Calculated properties

With DFT-PBE, we obtain for O at the N position (ON) in BaCa2NSb (P4/mmm) (O doping level: 25%) (remark: doubtful) a lattice parameter c of 5.429 Å.